Calculated properties

r2SCAN predicts that Na3NbSbO2(PO4)3 (Cc) has a mean atomic volume of 12.6 Å³ per atom.
Experiment gives SiSe2 (phase not stated) a formation enthalpy of -177.6 kJ/mol, or -0.6136 eV/atom (single crystal, 298.15 K, fluorine combustion calorimetry). r2SCAN+rVV10 gives SiSe2 (P21/c) a formation energy from the elements of -0.50 eV/atom.